cubic Y<sub>2</sub>O<sub>3</sub>, complex formed by the O vacancy and Al at the Y position (V<sub>O</sub>–Al<sub>Y</sub>), charge -1, spin 1/2, on the Y site with 6 O at a mean 2.28 Å, about C1 symmetry, nucleus: O with 1 Al at 1.80 Å and 3 Y at 2.30 to 2.39 Å, 4.39 Å from the atom with the most spin | r2SCAN on HSE06 geometries | net spin within the atom's Voronoi cell 0.026 electrons
HfZrO<sub>4</sub> in Pc, complex formed by Ti at the Hf position and F at the O position (Ti<sub>Hf</sub>–F<sub>O</sub>), polar orthorhombic phase, Hf and Zr in alternate (001) planes, charge -1, spin 1, on the O site with 2 Hf and 1 Zr at a mean 2.11 Å, about C1 symmetry, nucleus: Hf with 7 O at 2.06 to 2.29 Å, 3.5 Å from the atom with the most spin | PBEsol on HSE06 geometries | net spin within the atom's Voronoi cell 0.007 electrons
monoclinic ZrO<sub>2</sub>, complex formed by La at the Zr position and F at the O position (La<sub>Zr</sub>–F<sub>O</sub>), charge +1, spin 1/2, on the O site with 3 Zr at a mean 2.09 Å, about C1 symmetry, nucleus: La with 6 O at 2.29 to 2.44 Å and 1 F at 2.32 Å, part of the defect, 2.36 Å from the atom with the most spin | PBEsol on HSE06 geometries (remark: a lower, rearranged state exists) | net spin within the atom's Voronoi cell 0.028 electrons
corundum (Al<sub>2</sub>O<sub>3</sub>), interstitial Ru atom (Ru<sub>i</sub>), charge +1, spin 1/2, about Ci symmetry, nucleus: Al with 6 O at 1.84 to 1.97 Å, 3.67 Å from the atom with the most spin, mean of 2 alike | DD-PBE0 on HSE06 geometries | net spin within the atom's Voronoi cell 0.001 electrons
4H-SiC in P6<sub>3</sub>mc, complex formed by Al at the Si position and Al at the Si position (Al<sub>Si</sub>–Al<sub>Si</sub>), 4H polytype, charge 0, spin 1, on the quasi-cubic site of Si and the quasi-cubic site of Si, about Cs symmetry, nucleus: Si with 4 C at 1.86 to 1.89 Å, 3.57 Å from the atom with the most spin, mean of 2 alike | r2SCAN on HSE06 geometries (remark: the ground state is unsure; probably depends on the cell's size) | net spin within the atom's Voronoi cell 0.001 electrons
orthorhombic HfO<sub>2</sub> in Pca2<sub>1</sub>, complex formed by Si at the Hf position and F at the O position (Si<sub>Hf</sub>–F<sub>O</sub>), charge 0, spin 1/2, on the O site with 3 Hf at a mean 2.10 Å, about C1 symmetry, nucleus: F with 2 Hf at 2.07 to 2.17 Å, part of the defect, 2.63 Å from the atom with the most spin | r2SCAN on HSE06 geometries (remark: this charge is never the stable one; the electron may be partly the host's own) | net spin within the atom's Voronoi cell 0.039 electrons
Si, complex formed by Zn on a lattice site and Te on a lattice site (Zn<sub>Si</sub>–Te<sub>Si</sub>), charge +1, spin 1/2, about Cs symmetry, nucleus: Si with 4 Si at 2.35 to 2.36 Å, 3.78 Å from the atom with the most spin, mean of 2 alike | PBEsol on HSE06 geometries (remark: probably depends on the cell's size) | net spin within the atom's Voronoi cell 0.012 electrons
β-Si3N4 in P63/m, Ge on Si's site next to Mg on Si's site, charge -1, spin 1/2, about Cs symmetry, nucleus: Si with 4 N at 1.72 to 1.74 Å, 3.41 Å from the atom with the most spin, mean of 2 alike | DD-PBE0 on HSE06 geometries | net spin within the atom's Voronoi cell 0.000 electrons
zinc-blende GaP in F-43m, S on P's site next to S on P's site, charge +1, spin 1/2, about C2v symmetry, nucleus: P with 4 Ga at 2.32 to 2.36 Å, 6.0 Å from the atom with the most spin, mean of 2 alike | PBEsol on HSE06 geometries (remark: this charge is never the stable one) | net spin within the atom's Voronoi cell 0.017 electrons
zinc-blende SiGe in F-43m, complex formed by Ga at the Si position and Ga at the Si position (Ga<sub>Si</sub>–Ga<sub>Si</sub>), an ordered alloy, charge -1, spin 1/2, about C2v symmetry, nucleus: Ga with 4 Ge at 2.42 to 2.45 Å, part of the defect, 2.44 Å from the atom with the most spin, mean of 2 alike | DD-PBE0 on HSE06 geometries (remark: the cell is far too small for this state) | net spin within the atom's Voronoi cell 0.042 electrons
diamond-cubic Ge in Fd-3m, Fe on Ge's site, at the measured lattice, charge -2, spin 2, about D2d symmetry, nucleus: Fe with 4 Ge at 2.40 Å, part of the defect and with the most spin | r2SCAN on HSE06 geometries | net spin within the atom's Voronoi cell 3.336 electrons
alpha-quartz SiO<sub>2</sub>, complex formed by an interstitial H atom and S at the O position (H<sub>i</sub>–S<sub>O</sub>), charge 0, spin 1/2, about C1 symmetry, nucleus: S with 2 Si at 2.08 to 2.09 Å and 1 H at 2.21 Å, part of the defect, 2.21 Å from the atom with the most spin | DD-PBE0 on HSE06 geometries (remark: this charge is never the stable one) | net spin within the atom's Voronoi cell 0.146 electrons